Simulation summary

Q: What does r²SCAN give for a neutral strontium vacancy (site 2 of 2) in Sr2Ag2PBi (space group P3m1, no. 156) (24-atom supercell, elemental reference states)?
A: The defect formation enthalpy ΔHf is 3.0 eV.